First-principles data

Calculations on carbon in an interstitial position in wurtzite AlN (P6₃mc) (charge +1, spin 1/2, about Cs symmetry, nucleus: N with 4 Al at 1.86 to 1.91 Å, 3.73 Å from the atom with the most spin, mean of 2 alike) with PBEsol on HSE06 geometries yield an isotropic part of the nitrogen-14 hyperfine tensor of 3.90 MHz, a ¹⁴N anisotropic hyperfine constant b (A∥ = a + 2b) of 0.96 MHz and an atomic spin population (Voronoi partitioning) of 0.017 electrons.
Calculations on germanium substituting for silicon in β-N₄Si₃ (charge -1, spin 1/2, about Cs symmetry, nucleus: N with 2 Si at 1.70 Å and 1 Ge at 1.88 Å, 1.88 Å from the atom with the most spin) with r²SCAN on HSE06 geometries (remark: this charge is never the stable one; in a test radical the isotropic part was over 25% off the all-electron value) yield an isotropic part of the nitrogen-14 hyperfine tensor of 22.8 MHz and a ¹⁴N anisotropic hyperfine constant b (A∥ = a + 2b) of 1.43 MHz.
Calculations on Ga on N's site in wurtzite GaN (P63mc) (charge +3, spin 1/2, about Cs symmetry, nucleus: N with 4 Ga at 1.89 to 1.97 Å, 4.21 Å from the atom with the most spin) with HSE06 (remark: this charge is never the stable one) yield an isotropic part of the nitrogen-14 hyperfine tensor of 3.44 MHz, a ¹⁴N anisotropic hyperfine constant b (A∥ = a + 2b) of 0.72 MHz, a CQ(¹⁴N) of 0.56 MHz, a ηQ of 0.87, an atomic spin population (Voronoi partitioning) of 0.014 electrons and a Ns↑ − Ns↓ in the atom's PAW sphere of 0.001 electrons.
With DD-PBE0 on HSE06 geometries, we obtain for phosphorus substituting for silicon in sinoite (N₂OSi₂) (charge -2, spin 1/2, about C1 symmetry, nucleus: N with 2 Si at 1.72 Å and 1 P at 1.76 Å, 1.76 Å from the atom with the most spin) (remark: this charge is never the stable one) an isotropic part of the nitrogen-14 hyperfine tensor of 1.65 MHz, a ¹⁴N anisotropic hyperfine constant b (A∥ = a + 2b) of 2.67 MHz, a CQ(¹⁴N) of -2.77 MHz and an atomic spin population (Voronoi partitioning) of 0.060 electrons.